Computed values

C1 Hf2 N2 Ti1 (I4mm, #107) / HSE03 / mean density of states in a window of roughly ±0.2 eV centred on E_F 0.268 states/eV per atom
Li-Zn-Ga-Al compound LiZn2GaAl (I-4m2, #119) / LDA / mean density of states in a window of roughly ±0.2 eV centred on E_F 0.389 states/eV per atom
orthorhombic nickel monogermanide (Pnma, #62), +1.6% equibiaxial strain in (010) / PBEsol / mean density of states in a window of roughly ±0.2 eV centred on E_F 0.319 states/eV per atom / strain energy per atom 2.274 meV atom⁻¹ / avg. in-plane stress (+ = tension) 1.817 GPa
Sc-Ta-Ga compound ScTaGa (P4/nmm, #129) / TM (remark: doubtful) / mean density of states in a window of roughly ±0.2 eV centred on E_F 0.576 states/eV per atom